Compound	Symmetry	Case	Method	Remark	Effective mass of electrons [m_0]
RaMgSbH	P3m1	at the lattice parameters of RaMgAsH	SCAN+rVV10	-	0.31
C₄H₈N₁₀O₈	P-1	-	rVV10	doubtful	4.45
LaBiO3	C2/m	-	DFT-r2SCAN	doubtful: two programs disagree under PBEsol	1.54
half-Heusler TiPtGe	F-43m	+3.6% [001]/[110] shear strain	DFT-PBEsol	doubtful	0.55
Mg2MnAs2O8	P-1	-	DFT-PBEsol	doubtful	0.45
TlInF₆	R-3	at the lattice parameters of TlGaF₆	SCAN	-	0.50
Sc4SSeTe4	Cm	-	MS1	doubtful	0.56
Rb₂LiAuH₆	I4/mmm	ε_[100] = -0.5%, uniaxial	PBEsol+D3	doubtful	0.87
H₄MnO₂Cl₂	C2/m	ε_[001] = -3%, uniaxial	DFT-r2SCAN	not the ground state; doubtful	1.83
AgCd₂AlS₄	Aem2	-	DFT-PBEsol	-	0.16
Ba₂CaSe₃	P-3m1	-	DFT-HSE06	-	0.40
Ga₄AlAs₅	I-4	-	DFT-r2SCAN	-	0.07
GaBN2	P-4m2	-	SCAN	-	0.45
wolframite-type MgWO4	P2/c	+1% biaxial strain in the (001) plane	r2SCAN+rVV10	-	2.11
ZnSc₃AsTe₄	P1	-	DFT-PBEsol	-	2.01
YLuSi2O7	C2	-	LMBJ	-	2.12
GaI₂	Cm	-	DFT-HSE06	-	1.00
PbHg₂Zn₃Se₆	Pmm2	-	DFT-PBEsol	-	0.09
beta-PbO	Pbcm	+3.6% biaxial strain parallel to (100), zero out-of-plane strain	revTPSS	-	0.36
C26H34N4	P-1	-	HSE06+D3	doubtful	2.32
C10H6B2F4N4	C2/m	-	HISS	-	3.11
Zn₃STe₂	P3m1	ε_[1-100] = -0.5%, uniaxial	GLLB-SC	-	0.15
LaWN₃	C2/m	-	DFT-r2SCAN	-	0.46
Al6Se5S	P3m1	-	r2SCAN+D3(BJ)	-	0.49